Simulation summary

## Ru(10-11) slab with a CH3O adsorbate layer, 0.93 nm² surface supercell
RPBE//rev-vdW-DF2 results
Ē_f per adsorbate (θ = 9.7 nm⁻², zero of energy: CH4(g), H2O(g), H2(g)): 1.62 eV
Ē_f per adsorbate (θ = 10.8 nm⁻², zero of energy: CH4(g), H2O(g), H2(g)): 1.98 eV